Calculated properties

According to r²SCAN+rVV10, Cs3CeEr3Se8 (space group R-3m) (remark: 4f levels left out) has a calculated E_gap of 1.04 eV.